Computed values

r2SCAN run on (100) Au8Sn surface (I4/mmm, no. 139), 8.8 Å slab finished: surface energy σ = 0.90 J m-2
rVV10 run on Hf2Nb2S7Te (Cm) finished: near-Fermi-level density of states (DOS, window half-width ≈ 0.4 eV) = 0.496 states/eV per atom
r2SCAN run on FeIr3Zn2 (Cmmm, no. 65) finished: volume per atom = 13.5 Å³/atom
PBEsol+DMFT run on (110) Mn2Ta2O7 surface (C2/m, no. 12), 10.5 Å slab (remark: not the ground state) finished: maximum PM-phase persistent d-shell moment = 4.855 μ_B, maximum short-time (τ = 0) d-shell moment = 4.870 μ_B
r2SCAN+rVV10 run on Pb3SSe2 (C2/c), (010) surface, 12.8 Å film finished: electron affinity = 3.51 eV
HSE06 run on SrZnOTe (Cmc21), (100) surface, 8.5 Å film finished: electron affinity = 2.24 eV
MS-PBEl run on (101) Mg2TiAu3 surface (P4/mmm, no. 123), 12.0 Å slab finished: vacuum work function = 3.92 eV
r2SCAN+rVV10 run on (100) CoAu3Cu2Sn6 surface (C2/m, no. 12), 13.0 Å slab finished: vacuum work function = 4.79 eV
r2SCAN run on MgTaVO6 (Cm) (remark: doubtful) finished: CBM effective mass = 2.48 mₑ
r2SCAN run on Pt2Pd3Zn2, (100) film, thickness: approx. 13 Å, indexing: ordered cell finished: vacuum work function = 4.76 eV
HSE06 run on Pt2Cu5Ge (Pbam), neutral Ge vacancy, 32-atom cell finished: near-Fermi-level density of states (DOS, window half-width ≈ 0.4 eV) = 0.229 states/eV per atom
HSE06@PBE run on θ-Al2O3 (C2/m), (100) surface, 17.2 Å film finished: ionization potential (IP) = 8.15 eV
PBEsol run on (001) Sc2SiSe surface (Cmcm, no. 63), 3.7 Å slab finished: calculated energy gap = 0.00 eV
rVV10 run on MoF5 (C2/c), neutral F vacancy (site 2 of 3), 36-atom cell finished: total spin moment per cell = 7 μ_B, largest local magnetic moment (spin contribution) = 0.990 μ_B
optB88-vdW run on K5AuI4 (I4/mmm, no. 139) finished: calculated widest DOS gap near the Fermi level EF = 3.103 eV, calculated E_gap (HOMO-LUMO) = 3.103 eV
r2SCAN run on Hf4Sb2AsP (P-3m1), (11-20) surface, 9.5 Å film finished: mean nearest-neighbour (NN) spacing = 2.612 Å, distance between the top and bottom atomic planes of the slab = 8.345 Å, shortest nearest-neighbor distance = 2.453 Å
LDA run on Mg2In9Sn (P4/mmm, no. 123), neutral In vacancy (site 2 of 4), 24 atoms per supercell finished: near-Fermi-level density of states (DOS, window half-width ≈ 0.4 eV) = 0.453 states/eV per atom
GW (G0W0@HSE06) run on wurtzite ZnS, substitutional W on the Zn site, site fraction 1/18 finished: calculated widest DOS gap near the Fermi level EF = 2.657 eV, calculated E_gap (HOMO-LUMO) = 1.046 eV; vs measured: undoped ZnS (2H, P63mc): band gap 3.91 eV (2 K, gap at Gamma)
vdW-DF2 run on SrMgSi4 (P6/mmm, no. 191) finished: enthalpy of formation = 0.11 eV atom⁻¹
DD-r2SCANH run on KCaCl3 (Cmcm, no. 63), substitutional Na on the Ca site, site fraction 1/6 finished: total spin moment per cell = 1 μ_B, largest local magnetic moment (spin contribution) = 0.187 μ_B
LDA run on Cd4Hg2Se3Te3 (P3m1), neutral Te interstitial, 36-atom cell, from the pure elements (remark: doubtful: it includes the strain energy of another functional's geometry) finished: formation energy E_f = 1.49 eV
r2SCAN run on YScSe2 (R3m, no. 160), neutral H interstitial defect, 28-atom supercell, referenced to the pure elements finished: formation energy E_f = -0.72 eV
r2SCAN run on Mg9In2Sn (P4/mmm, no. 123) finished: a = 4.489 Å, cell parameter along the c axis = 13.23 Å
HSE06 run on Sc5NO5 (C2/m), neutral Sc vacancy (site 1 of 3), 33-atom cell finished: near-Fermi-level density of states (DOS, window half-width ≈ 0.4 eV) = 0.159 states/eV per atom